{"compound": "YIrH6", "space_group": "R-3m, #166", "method": "rVV10", "single-crystal elastic constant C13 [GPa]": 46.59, "single-crystal elastic constant C33 [GPa]": 142.3, "single-crystal elastic constant C44 [GPa]": 31.33, "Poisson's ratio (Hill)": 0.273, "isotropic aggregate V_P [km/s]": 4.498, "transverse sound velocity v_t of the polycrystalline aggregate [km/s]": 2.512}
{"compound": "NiCu2Si", "space_group": "I4/mmm, #139", "method": "PBEsol", "single-crystal elastic constant C13 [GPa]": 142.2, "single-crystal elastic constant C33 [GPa]": 265.2, "single-crystal elastic constant C44 [GPa]": 86.13, "Poisson's ratio (Hill)": 0.366}
{"compound": "Mg4CdS5", "space_group": "I-4m2", "method": "PBEsol", "single-crystal elastic constant C13 [GPa]": 51.87, "single-crystal elastic constant C33 [GPa]": 69.20, "single-crystal elastic constant C44 [GPa]": 27.33, "Poisson's ratio (Hill)": 0.360, "isotropic aggregate V_P [km/s]": 5.548, "transverse sound velocity v_t of the polycrystalline aggregate [km/s]": 2.593}
{"compound": "Al3B2P3As2", "space_group": "R3m, #160", "method": "HSEsol", "single-crystal elastic constant C13 [GPa]": 53.84, "single-crystal elastic constant C33 [GPa]": 251.5, "single-crystal elastic constant C44 [GPa]": 51.93, "Poisson's ratio (Hill)": 0.248, "Vickers hardness (empirical model) [GPa]": 9.500, "isotropic aggregate V_P [km/s]": 7.556}
{"compound": "MgSc2Hf", "space_group": "P4/mmm, #123", "method": "PBEsol", "single-crystal elastic constant C13 [GPa]": 47.33, "single-crystal elastic constant C33 [GPa]": 85.09, "single-crystal elastic constant C44 [GPa]": 58.16, "Poisson's ratio (Hill)": 0.254, "isotropic aggregate V_P [km/s]": 4.525, "transverse sound velocity v_t of the polycrystalline aggregate [km/s]": 2.597}
{"compound": "In2Se5", "space_group": "I4/m, #87", "method": "r2SCAN", "single-crystal elastic constant C13 [GPa]": 11.10, "single-crystal elastic constant C33 [GPa]": 81.74, "single-crystal elastic constant C44 [GPa]": 11.85, "Poisson's ratio (Hill)": 0.196, "isotropic aggregate V_P [km/s]": 2.935, "transverse sound velocity v_t of the polycrystalline aggregate [km/s]": 1.805}
{"compound": "NaInS2", "space_group": "I-42d, #122", "method": "PBEsol", "single-crystal elastic constant C13 [GPa]": 28.80, "single-crystal elastic constant C33 [GPa]": 24.37, "single-crystal elastic constant C44 [GPa]": 16.24, "Poisson's ratio (Hill)": 0.360, "isotropic aggregate V_P [km/s]": 3.548, "transverse sound velocity v_t of the polycrystalline aggregate [km/s]": 1.660}
{"compound": "HfZrCo2As2", "space_group": "P-4m2, #115", "method": "PBEsol", "single-crystal elastic constant C13 [GPa]": 105.1, "single-crystal elastic constant C33 [GPa]": 300.0, "single-crystal elastic constant C44 [GPa]": 85.47, "Poisson's ratio (Hill)": 0.275, "isotropic aggregate V_P [km/s]": 5.566, "transverse sound velocity v_t of the polycrystalline aggregate [km/s]": 3.101}